Calculated properties

- O2SnZn [Pmmn]: r2SCAN (remark: doubtful) directionally averaged hole effective mass (harmonic mean) 0.737 m₀
- orthorhombic perovskite BTO: WC (remark: doubtful) directionally averaged hole effective mass (harmonic mean) 1.145 m₀
- Cd2Cs4Mg2PSb3 [Fmm2], at 1.5 GPa: PBEsol (remark: doubtful: the gap is so narrow that the bands may be inverted) directionally averaged hole effective mass (harmonic mean) 0.379 m₀
- C2H12F6N6Ti [C2/m], under biaxial strain of +1.2% in the (001) plane: r²SCAN+rVV10 (remark: doubtful) directionally averaged hole effective mass (harmonic mean) 2.212 m₀
- carbon dioxide [Pbcn]: HSE06+D3 (remark: doubtful) directionally averaged hole effective mass (harmonic mean) 3.474 m₀
- AgCa2CuF2S2 [P-4m2]: AM05 (remark: doubtful) directionally averaged hole effective mass (harmonic mean) 0.881 m₀
- hexagonal strontium nickelate [P63/mmc]: PBEsol directionally averaged hole effective mass (harmonic mean) 3.223 m₀
- C8H10BrNO [P-1]: rVV10 (remark: doubtful) directionally averaged hole effective mass (harmonic mean) 6.004 m₀
- Cl2CrF [Immm]: HSE06 directionally averaged hole effective mass (harmonic mean) 1.780 m₀, largest atomic spin magnetic moment 2.922 μ_B
- Al2Ga3N6Y [C222]: mBJ directionally averaged hole effective mass (harmonic mean) 2.140 m₀
- Au2Se3Si [Cmc21], lattice fixed to that of Ag2SiSe3: r2SCAN (remark: doubtful) directionally averaged hole effective mass (harmonic mean) 0.871 m₀
- Ac2I2Si [P-3m1]: TASK (remark: doubtful) directionally averaged hole effective mass (harmonic mean) 0.809 m₀